Q: What does HSE06 on r2SCAN geometries give for an O atom (bonded to 1 In and 3 Zn; 3.70 Å from the defect) at interstitial H (charge +1; as a hydroxyl; nearest metals Ga at 2.3 Å, Zn at 2.4 Å, Zn at 2.6 Å, In at 2.8 Å and In at 2.8 Å) in amorphous InGaZnO4 (remark: such values missed their lab check; a learned potential made the glass; includes a lasting rearrangement of the glass; the sign means little, as η is near 1)?
A: The quadrupole coupling C_Q of ¹⁷O is -1.71 MHz.